DFT results

orthorhombic NiPuC₂ (Amm2) / rVV10 / volume per atom: 12.9 Å^3/atom
trigonal NiMn₂O₈ (P3̄), two-dimensional crystal, 1L / rVV10 / valence band maximum below the vacuum level: 7.83 eV
orthorhombic ordered Si₁.₅Ge₀.₅C (Pmn2₁) / PET-OMat-S (machine-learned potential) / volume per atom: 13.1 Å^3/atom
cubic NiCdRb₂F₆ (Fm3̄m) / HSE (remark: not the ground state) / modulus of rigidity (Hill average): 32.64 GPa / Young's modulus (Voigt–Reuss–Hill average): 84.60 GPa / C11: 124.2 GPa / C12: 41.50 GPa / C44: 27.84 GPa / maximum site-projected spin moment: 1.803 μ_B
Mo₃W₂S₉Se, N_S (site 8 of 9) in a sheet, N doping level: 5.56% / r²SCAN (remark: doubtful) / net spin magnetic moment per cell: 0.333 μ_B / maximum site-projected spin moment: 0.075 μ_B
hexagonal MoScC₂ (P6₃/mmc), (112̄0) surface, 4.7 Å thick / PET-MAD-S 1.6 (machine-learned potential) / surface energy per unit area: 2.99 J/m²
triclinic GaAlLi₂TeSe₃ (P1) / MS1 / hole effective mass (harmonic mean over directions): 0.530 m_0
Hf4SnGe (P4/mcc), Al substituting for Ge, 12.5% Al / r²SCAN / length of lattice vector a: 6.752 Å / c: 5.447 Å / mean distance between the dopant and its 10 nearest neighbours: 2.806 Å / per-atom volume change ΔV/V0: 0.299 %
CsNaHgF6 (P312), neutral O interstitial, 27-atom cell / GGA-PBEsol / D(E) averaged from about 0.4 eV below to about 0.4 eV above EF: 0.411 states/eV per atom
monoclinic CoNbHfSi₂ (C2/m), Ge_Si (next to 3 Co, 4 Hf, 1 Nb and 1 Si), on 1 of 12 sublattice sites / LDA / D(E) averaged from about 0.4 eV below to about 0.4 eV above EF: 0.601 states/eV per atom
Ba5Pt2In (Fmmm) / r²SCAN / length of lattice vector a: 12.20 Å / b: 12.23 Å / c: 16.13 Å
tetragonal ZnPdLa₂As₂O₂ (P4̄m2) / r2SCAN+rVV10+SOC / D(E) averaged from about 0.4 eV below to about 0.4 eV above EF: 0.376 states/eV per atom
orthorhombic Mg₂SiO₄ (Fddd), (0 1 0) surface, 4.7 Å thick / r2SCAN+D3(BJ) / surface energy per unit area: 0.99 J/m²
orthorhombic ZnSr₂PAs (Cmc2₁), (1 0 0) surface, 8.4 Å thick / r²SCAN / electron affinity χ: 2.32 eV
wolframite-type TaScO₄ (P2/c), Hf_Ta, on 1 of 4 sublattice sites / LDA (remark: doubtful: it includes the strain energy of another functional's geometry) / energy of substitution: 1.05 eV
rhombohedral Al₄CdAs₄Se (R3m), (112̄0) surface, 4.0 Å thick / GGA-PBEsol / valence band maximum below the vacuum level: 5.68 eV